Calculated properties

Within harmonic transition-state theory on optB88-vdW//rev-vdW-DF2, the reaction Si(CH3)2(N(C(CH3)(NCH3))(CH3))* → Si(CH3)(N(C(CH3)(NCH3))(CH3))* + CH3* on Ni(111) (remark: the same calculation in rev-vdW-DF2 missed its lab check on barriers) is found to have a log10 of the forward rate coefficient in s⁻¹ at 200 °C of 4.3, a log10 of the forward rate coefficient in s⁻¹ at 300 °C of 5.8, a log10 of the forward rate coefficient in s⁻¹ at 400 °C of 6.8 and a log₁₀(k_−1/s⁻¹), reverse step, per site with θ = 1 for each reacting adsorbate, T = 300 °C of 6.1. Within hybrid DFT (HSE06), the vacancy–tungsten complex (V_In–W_In) in IGZO (space group P2/m) (Ga and Zn ordered in rows, charge +2, spin 1, on the In site with 6 O at a mean 2.19 Å and the In site with 6 O at a mean 2.19 Å, about C2 symmetry, nucleus: Ga with 5 O at 1.87 to 2.21 Å, 3.83 Å from the atom with the most spin, mean of 2 alike) (remark: the isotropic part lacks core polarization) is found to have a gallium-69 contact hyperfine constant of -3.24 MHz and a Ga-69 dipolar hyperfine constant A_dip (A∥ = A_iso + 2A_dip) of 0.19 MHz. the surface reaction NBN_ads → BN_ads + N_ads on single-crystal Ir(211) was studied in harmonic transition-state theory on rev-vdW-DF2 (remark: this method missed its lab check on barriers; the barrier may be too low, as DFT didn't follow the whole path), where its log10 of the forward rate coefficient in s⁻¹ at 200 °C equals 7.0, its log10 of the forward rate coefficient in s⁻¹ at 300 °C equals 8.1, its log10 of the forward rate coefficient in s⁻¹ at 400 °C equals 8.8 and its log₁₀(k_−1/s⁻¹), reverse step, per site with θ = 1 for each reacting adsorbate, T = 300 °C equals -1.1. Within optB88-vdW//rev-vdW-DF2, palladium diphosphide (space group C2/c) (remark: not checked against measurements; counts from a falsely ferromagnetic state of an element) is found to have a harmonic Gibbs free energy of formation at 200 °C from solid Pd and black phosphorus of -0.412 eV/atom, a harmonic Gibbs free energy of formation at 300 °C from solid Pd and black phosphorus of -0.407 eV/atom and a harmonic Gibbs free energy of formation at 400 °C from solid Pd and black phosphorus of -0.403 eV/atom. Within rev-vdW-DF2//r2SCAN+rVV10, the reaction Ga (adatom) + In (top layer) → Ga (top layer) + In (adatom) (an adatom's exchange into the top layer) on bare InN(11-20) surface (in-plane supercell area 1.40 nm²) (remark: not checked against measurements) is found to have a reaction energy, E(products) − E(reactants) of -1.06 eV and a reaction energy to the product at the most stable site found of -1.05 eV. Within DFT-PBEsol, wurtzite Al0.67Sc0.33N in which Zn replaces 18.8% of the cations and 6.25% of the N sites are left vacant for charge compensation (zero stress, one Al23Sc16Zn9N45 SQS supercell, best unconstrained minimum-energy path found for switching 48 f.u.) (remark: not checked against measurements) is found to have a ΔEsw (switching barrier) of 18.3 meV per formula unit. Within DD-r2SCAN, a vacancy of Be next to interstitial H in wurtzite BeO (space group P63mc) (in its lowest form at each charge) (remark: not checked against measurements) is found to have a minimum principal component of the elastic dipole tensor, charge state -1, Fermi level at the valence band maximum (positive for expansion) of 0.6 eV, a middle principal elastic dipole moment at charge -1, Fermi level at VBM (sign convention: positive expands the crystal) of 4.8 eV and an elastic dipole tensor, max. principal value (q = -1, EF at VBM, > 0 for expansion) of 7.2 eV. Within DFT (r2SCAN), V_O + H near the interface of a-Al2O3 on a-InGaZnO4 (depth in a-InGaZnO4 = 0.7 Å, relative to interface 2) (remark: one site in one model; a lower structure may be missing; the passivant doesn't stay bonded at the defect; an unsure charge correction; includes a wider rearrangement of the stack; not checked against measurements) is found to have a binding energy versus interstitial H 4.7 Å into amorphous InGaZnO4, positive if bound, p-type limit with EF at the a-InGaZnO4 VBM of -0.19 eV, an Eb (positive if bound) vs. interstitial H 4.7 Å into amorphous InGaZnO4, EF at mid-gap of amorphous InGaZnO4 of -0.19 eV and an energy to release H to an interstitial site 4.7 Å into amorphous InGaZnO4, Fermi level at the CBM of amorphous InGaZnO4 of -0.19 eV. Within harmonic transition-state theory on rev-vdW-DF2, NH2* + O* → NH* + OH* on the N-terminated ε-TaN(10-11) surface (remark: this method missed its lab check on barriers; the barrier may be too low, as DFT didn't follow the whole path; a much lower path may exist) is found to have a log10 of the forward rate coefficient in s⁻¹ per surface site at 200 °C, for unit coverages of the reactants of -0.8, a log10 of the forward rate coefficient in s⁻¹ per surface site at 300 °C, for unit coverages of the reactants of 1.6, a log10 of the forward rate coefficient in s⁻¹ per surface site at 400 °C, for unit coverages of the reactants of 3.3 and a log₁₀(k_−1/s⁻¹), reverse step, per site with θ = 1 for each reacting adsorbate, T = 300 °C of 5.1. Within HSE06 on r2SCAN geometries, the (110) APB in gallium phosphide (space group F-43m) (with in-plane displacement from the ideal configuration, n-type, carrier density 2×10²⁰ cm⁻³) (remark: not checked against measurements; the cell has little or no gap) is found to have a fault energy per unit area of 582 mJ/m². Within HSE06//r2SCAN+rVV10, the clean (110) surface of rutile-phase TiO2 following HCl adsorption to a coverage of 7.8 molecules/nm² (1.15 nm² slab cell) (remark: a rebuilt layer, which a real surface needn't reach; sensitive to the slab's thickness) is found to have a vacuum level shift relative to the unmodified surface, referenced to the electrostatic potential deep in the slab of 1.41 eV. The reaction C2H5* + H* → C2H6(g) (recombinative desorption) at two bonded surface atoms (Ga-C2H5 and N-H) on otherwise adsorbate-free GaN(11-20) surface (in-plane supercell area 1.14 nm²) was studied in r2SCAN+rVV10, where its R(C-H) in the transition-state geometry, new bond equals 1.45 Å, its TS bond length of the Ga–C bond that is cleaved equals 2.16 Å, its TS bond length of the N–H bond that is cleaved equals 1.36 Å and its lower bound on ν‡ (imaginary mode, absolute value) equals 1586 1/cm. the product complex of the gas-phase protolysis NiCp2 + HCl → NiCpCl + CpH (S = 1) was studied in PBE0-D3(BJ)//ωB97X-D3(BJ) (remark: not checked against measurements), where its enthalpy change from the free reactants at 298 K equals -27.1 kJ/mol. Within harmonic transition-state theory on optB88-vdW//rev-vdW-DF2, the reaction cyclo[C(CH2CH3)(SiH3)CHCHCHCH]* → cyclo[C(CH2CH3)(SiH2)CHCHCHCH]* + H* on Ni/Si-terminated NiSi(010) (axes b < a < c) (remark: the same calculation in rev-vdW-DF2 missed its lab check on barriers) is found to have a log10 of the forward rate coefficient in s⁻¹ at 200 °C of 12.6, a log10 of the forward rate coefficient in s⁻¹ at 300 °C of 12.8, a log10 of the forward rate coefficient in s⁻¹ at 400 °C of 12.8, a log₁₀(k_−1/s⁻¹), reverse step, per site with θ = 1 for each reacting adsorbate, T = 300 °C of 8.2 and a log10 of the reactive sticking coefficient at 300 °C of 0.0. An aluminum substitutional on indium in zinc-blende indium arsenide (space group F-43m) (zero net charge) was studied in DFT (r2SCAN), where its off-center displacement of Al equals 0.00 Å. centrosymmetric orthorhombic (Pbcn) HfO2 with Sn dopants on 12.5% of the metal sites (relaxed lattice parameters and positions (zero stress), one Hf28Sn4O64 SQS, no configurational averaging) was studied in HSE06 on r2SCAN+rVV10 geometries (remark: not checked against measurements), where its total energy difference with respect to the polar Pca2_1 polymorph equals -50.6 meV per formula unit. Within optB88-vdW//rev-vdW-DF2, the NH3 + F → NH2 + HF reaction with all species adsorbed on Cu(111) (remark: the same calculation in rev-vdW-DF2 missed its lab check; the top lies below the separated reactants or products) is found to have a barrier height from the separately adsorbed reactants of 0.74 eV. the Be⁺ + F⁻ ion-pair channel in gas-phase electron–BeF collisions was studied in r2SCAN-D4//ωB97X-D3(BJ) (remark: not checked against measurements), where its thermochemical reaction threshold ΔE(0 K) equals 11.61 eV. Within HSE06 on r2SCAN geometries, an O atom (bonded to 1 In and 3 Zn; to 1 In and 2 Zn without the defect; 3.33 Å from the defect) at interstitial H (charge -1; as a hydroxyl; nearest metals Zn at 2.5 Å, Ga at 2.6 Å, Zn at 2.6 Å, Zn at 2.6 Å and In at 2.7 Å) in amorphous oxide with a metal composition of In:Ga:Zn = 3:1:2 (remark: such values missed their lab check; a learned potential made the glass; it may ionize in a larger cell; metals trap two of the electrons, and in HSE06 such forms are almost never as stable as charge +1; includes a lasting rearrangement of the glass; the sign means little, as η is near 1) is found to have a ¹⁷O quadrupole coupling C_Q (eQV_zz/h) of -2.03 MHz. Interstitial Cr in cubic Sc2O3 (space group Ia-3) was studied in r2SCAN with HSE06 band edges (remark: a lower state may be missing; an unsure finite-size correction; a charge may not be stable; such peaks were too low in GaN), where its Eem (radiative h⁺ capture, initial charge +2) equals 2.29 eV. Within PBEsol on rescaled r2SCAN geometries, an isolated 1.12 nm thick (10-10) slab of molybdenum phosphide (space group P-6m2) (8 atomic layers thick, inequivalent surfaces, P-terminated top covered by an ordered hydrogen overlayer at 9.7 atoms nm⁻²) (remark: not checked against measurements) is found to have an E_ads per H atom (vs. ½ H2, negative = exothermic, ZPE excluded) of -0.39 eV. An O atom (bonded to 2 Ga; 3.86 Å from the defect) at an O vacancy holding two H (charge +2; as one H on metal and a hydroxyl; the missing O was bonded to 3 In and 1 Ga; nearest metals Ga at 1.7 Å, In at 2.3 Å, In at 2.6 Å, In at 2.9 Å and In at 3.3 Å) in amorphous In-Ga-Zn oxide (In:Ga:Zn = 3:1:1) was studied in HSE06 on r2SCAN geometries (remark: such values missed their lab check; a learned potential made the glass), where its ¹⁷O quadrupole coupling C_Q (eQV_zz/h) equals 5.00 MHz. thermal ALD of CoSi on Co/Si-terminated CoSi(100) using Co(CO)3(NO) and then SiH3CH3 (doses: 10 Pa for 2 s then 100 Pa for 10 s, with 5 s purges) was studied in a mean-field microkinetic model on optB88-vdW//rev-vdW-DF2 (worse than guessing on published processes) (remark: this model missed its lab check; growth from the precursor alone may be false; the model has no sink for the precursor's carbon, so any that stays limits growth; saturation is unsure, as dense layers rebuild the surface; self-limited growth, off the film's composition, with solid Si3N4 favoured; the amount may depend on the film's assumed reach), where its net areal density of Co atoms added per cycle at 300 °C equals 18 atoms/nm² and its net areal density of Si atoms added per cycle at 300 °C equals 35 atoms/nm². Within DD-RSH-CAM, a sodium interstitial defect in YAG (YAG) (remark: a lower state may be missing; the carriers may be the host's own; a further charge may be stable; this method missed its lab check) is found to have a highest stable charge state of 1 e and a lowest stable charge state of 0.00 e. gaseous BCl2(dmp) (name: dichloro(3-dimethylaminopropyl)borane) was studied in ωB97M-V//ωB97X-D3(BJ), where its ΔE_relax (cation, neutral geometry → cation geometry) equals -0.86 eV. the gas-phase ion-pair formation e⁻ + Al(iBu)3 → Al(iBu)2⁻ + iBu⁺ (rearranged) + e⁻ was studied in B2GP-PLYP-D3(BJ)//ωB97X-D3(BJ) (remark: not checked against measurements), where its thermochemical reaction threshold ΔE(0 K) equals 8.81 eV. Within RPBE//r2SCAN+rVV10, a neutral P atom on Si's site in Si(001)-(2×1)-Cl surface (in-plane supercell area 2.36 nm²) (remark: r2SCAN+rVV10 missed its lab check) is found to have an energy change on moving the atom from the ninth to the sixth layer of 0.00 eV and a segregation energy from the ninth atomic layer to the top atomic layer, with that site's Cl gone to the gas as ½ Cl2 (negative if favourable) of 0.64 eV. Si–O bond scission in Si(OSiH3)3-OSiH3, a molecular model of SiO2, via acidic hydrolysis with H3O⁺ in water (plus 3 explicit H2O, etchant conc. 1 M, proceeding associatively on a path other than the lowest found) was studied in ωB97M-V/SMD//B3LYP-D4 (remark: this method missed its lab check; probably too high, as the hydronium must stay beside the bond), where its effective activation Gibbs energy at 25 °C (maximum rise above the lowest preceding minimum, reactants included) equals 100.8 kJ/mol. Si on Hf's site in monoclinic HfO2 (space group P21/c) (net spin 1 μB at charge +1 and 0 μB at charge 0) was studied in r2SCAN + one-dimensional multiphonon theory with HSE06 coupling (remark: the host also self-traps holes; from an extrapolated curve; near or past the s-wave limit, so it only shows fast capture; such values missed their lab check badly, and real capture can be far faster), where its σp (direct multiphonon, 300 K, q = 0) equals 1.1e-17 cm². Within r2SCAN on r2SCAN+rVV10 geometries, a freestanding (001)-oriented tetragonal Hf0.5Zr0.5O2 (P42/nmc) thin film with a thickness of 6 cation layers (top and bottom each with 1 replacement(s) of one O by 2 Cl per 26 Å² cell, alternating atomic layers of Hf and Zr, (hkl) in the 3.6 × 3.6 × 5.2 Å setting) (remark: not checked against measurements) is found to have a bulk energy difference ΔE, parent phase minus monoclinic (P21/c) phase of 113.7 meV per cation. Within HSE06 ΔSCF, an O atom (bonded to 2 Si at 1.63 to 1.64 Å with an angle of 146°; 2.6 Å from the defect's centre; 4.5 Å into the amorphous SiO2 from the interface) at an O vacancy (charge 0; 3.0 Å into the amorphous SiO2 from the interface) in a stack of SiO2 on Si0.75Ge0.25(001) biaxially strained to the Si lattice constant (remark: atoms' shifts narrowly missed their lab check; one small model of the interface; the alloy is an ordered stand-in) is found to have an O 1s core-level shift relative to the same atom in the defect-free structure of -0.29 eV. a single F-for-O substitution in an amorphous oxide with cation composition In:Ga:Zn = 3:2:1 was studied in HISS (remark: a learned potential made the glass; not checked against measurements), where its SD over sites of the energy of incorporation from ½F2 into an existing oxygen vacancy (charge 0 before, +1 after, Fermi level at the conduction band edge) equals 0.38 eV and its SD over sites of the energy of incorporation from ½F2 into an existing oxygen vacancy (charge +2 before, +1 after, Fermi level at the conduction band edge) equals 0.32 eV.